First-principles data

| formula | space group | method | result |
|---|---|---|---|
| orthorhombic Ag2 Bi2 La1 | Cmcm, no. 63 | r²SCAN+rVV10 | mean net atomic charge of La from Bader analysis 1.47 e; mean net atomic charge of Ag from Bader analysis -0.14 e; mean net atomic charge of Bi from Bader analysis -0.59 e |
| tetragonal Hf4 Nb1 Sc1 Si4 | P4/m, no. 83 | r²SCAN | mean net atomic charge of Sc from Bader analysis 1.38 e; mean net atomic charge of Hf from Bader analysis 1.23 e; mean net atomic charge of Nb from Bader analysis 0.33 e; mean net atomic charge of Si from Bader analysis -1.66 e |
| triclinic C<sub>12</sub>H<sub>13</sub>N<sub>3</sub>S | P-1, no. 2 | r²SCAN+rVV10 | mean net atomic charge of C from Bader analysis 0.06 e; mean net atomic charge of H from Bader analysis 0.07 e; mean net atomic charge of N from Bader analysis -0.55 e; mean net atomic charge of S from Bader analysis 0.08 e |
| tetragonal Ag1 Mg3 Rh2 | P4/mmm, no. 123 | r²SCAN | mean net atomic charge of Mg from Bader analysis 1.58 e; mean net atomic charge of Rh from Bader analysis -1.79 e; mean net atomic charge of Ag from Bader analysis -1.14 e |
| cubic Al2 Mg3 | P4<sub>1</sub>32, no. 213 | r²SCAN | mean net atomic charge of Mg from Bader analysis 1.33 e; mean net atomic charge of Al from Bader analysis -1.99 e |
| monoclinic K2 O12 Ta1 U3 | C2/m, no. 12 | r²SCAN+U | mean net atomic charge of K from Bader analysis 0.91 e; mean net atomic charge of U from Bader analysis 3.01 e; mean net atomic charge of Ta from Bader analysis 3.06 e; mean net atomic charge of O from Bader analysis -1.16 e |
| Y2Co2Al | Immm | r²SCAN | mean net atomic charge of Y from Bader analysis 1.51 e; mean net atomic charge of Co from Bader analysis -1.62 e; mean net atomic charge of Al from Bader analysis 0.23 e |
| monoclinic La1 O3 Pt1 | C2/m, no. 12 | r²SCAN | mean net atomic charge of La from Bader analysis 2.14 e; mean net atomic charge of Pt from Bader analysis 1.19 e; mean net atomic charge of O from Bader analysis -1.11 e |
| Ca2AuSi | R3m | r²SCAN+rVV10 | mean net atomic charge of Ca from Bader analysis 1.03 e; mean net atomic charge of Au from Bader analysis -1.68 e; mean net atomic charge of Si from Bader analysis -0.38 e |
| tetragonal C1 In1 La1 Y2 | P4/mmm, no. 123 | r²SCAN | mean net atomic charge of La from Bader analysis 1.36 e; mean net atomic charge of Y from Bader analysis 1.58 e; mean net atomic charge of In from Bader analysis -2.24 e; mean net atomic charge of C from Bader analysis -2.28 e |
| monoclinic C2 Mo1 Ti2 | C2/m, no. 12 | r²SCAN | mean net atomic charge of Ti from Bader analysis 1.60 e; mean net atomic charge of Mo from Bader analysis 0.47 e; mean net atomic charge of C from Bader analysis -1.84 e |
| cubic Br6 Cs2 Li1 Sb1 | Fm-3m, no. 225 | r²SCAN+rVV10 | mean net atomic charge of Cs from Bader analysis 0.86 e; mean net atomic charge of Li from Bader analysis 0.91 e; mean net atomic charge of Sb from Bader analysis 1.46 e; mean net atomic charge of Br from Bader analysis -0.68 e |
| SrGeO3 | P212121 | r²SCAN | mean net atomic charge of Sr from Bader analysis 1.67 e; mean net atomic charge of Ge from Bader analysis 2.40 e; mean net atomic charge of O from Bader analysis -1.36 e |
| hexagonal Pt1 Sc6 Sn2 | P-62m, no. 189 | r²SCAN | mean net atomic charge of Sc from Bader analysis 1.37 e; mean net atomic charge of Pt from Bader analysis -3.51 e; mean net atomic charge of Sn from Bader analysis -2.36 e |
| CaLaO(BO3) | Pnma | r²SCAN | mean net atomic charge of Ca from Bader analysis 1.63 e; mean net atomic charge of La from Bader analysis 2.14 e; mean net atomic charge of B from Bader analysis 2.39 e; mean net atomic charge of O from Bader analysis -1.54 e |
| VIrCuGa | F-43m | r²SCAN | mean net atomic charge of V from Bader analysis 1.20 e; mean net atomic charge of Ir from Bader analysis -1.56 e; mean net atomic charge of Cu from Bader analysis -0.07 e; mean net atomic charge of Ga from Bader analysis 0.42 e |
| Nb2AsS10 | P21212 | r²SCAN+rVV10 | mean net atomic charge of Nb from Bader analysis 1.71 e; mean net atomic charge of As from Bader analysis 1.13 e; mean net atomic charge of S from Bader analysis -0.46 e |
| triclinic Cu1 Ge4 Ho2 O12 | P-1, no. 2 | r²SCAN+U | mean net atomic charge of Ho from Bader analysis 2.27 e; mean net atomic charge of Cu from Bader analysis 1.29 e; mean net atomic charge of Ge from Bader analysis 2.49 e; mean net atomic charge of O from Bader analysis -1.32 e |
| trigonal Ag1 Pt1 Sn2 | P-3m1, no. 164 | r²SCAN | mean net atomic charge of Pt from Bader analysis -1.13 e; mean net atomic charge of Ag from Bader analysis -0.14 e; mean net atomic charge of Sn from Bader analysis 0.63 e |
| orthorhombic In1 Rh5 Zr2 | Pbam, no. 55 | r²SCAN | mean net atomic charge of Zr from Bader analysis 1.72 e; mean net atomic charge of Rh from Bader analysis -0.77 e; mean net atomic charge of In from Bader analysis 0.38 e |
| cubic Ce1 I6 Li1 Rb2 | Fm-3m, no. 225 | r²SCAN+U | mean net atomic charge of Rb from Bader analysis 0.90 e; mean net atomic charge of Li from Bader analysis 0.91 e; mean net atomic charge of Ce from Bader analysis 1.84 e; mean net atomic charge of I from Bader analysis -0.76 e |
| monoclinic Br5 Hg1 K1 Mn1 | C2/c, no. 15 | r²SCAN+U+rVV10 | mean net atomic charge of K from Bader analysis 0.87 e; mean net atomic charge of Hg from Bader analysis 0.79 e; mean net atomic charge of Mn from Bader analysis 1.31 e; mean net atomic charge of Br from Bader analysis -0.59 e |
| CuMn2Br6 | Ibam | r²SCAN+U+rVV10 | mean net atomic charge of Cu from Bader analysis 0.79 e; mean net atomic charge of Mn from Bader analysis 1.31 e; mean net atomic charge of Br from Bader analysis -0.57 e |
| rhombohedral Al1 H6 La1 | R-3m, no. 166 | r²SCAN | mean net atomic charge of La from Bader analysis 1.91 e; mean net atomic charge of Al from Bader analysis 2.36 e; mean net atomic charge of H from Bader analysis -0.71 e |